Within HISS, the (0 0 1) surface plane of Ca₃InN₃ (space group Cmcm) (film 7.5 angstroms in thickness) is found to have a calculated band gap of 1.55 eV.
Within HISS, BiSbTe₃ (space group Pmn2₁) is found to have a calculated band gap of 0.99 eV.
Within HISS+SOC, the (0 0 1) surface plane of Rb₂SbF₅ (space group Cmcm) (film 6.8 angstroms in thickness) is found to have a calculated band gap of 5.89 eV.
Within HSE, the (1 1 0) surface plane of CaLaCuGa (space group F4̄3m) (film 10.2 angstroms in thickness) is found to have a calculated band gap of 0.00 eV.
Within HSE, Ca4MgCdP2As2 (space group Cm) is found to have a calculated band gap of 2.02 eV.
Within HSE, the (0 1 0) surface plane of Ti₄In (space group Immm) (film 3.9 angstroms in thickness) is found to have a calculated band gap of 0.00 eV.
The (1 1 0) surface plane of MgAu₈Al₂ (space group C2/m) (film 7.7 angstroms in thickness) was studied in SCAN+rVV10, where its calculated band gap equals 0.00 eV.
The (112̄0) surface plane of Sc₃C (space group R3̄m) (film 4.9 angstroms in thickness) was studied in HSE, where its calculated band gap equals 0.00 eV.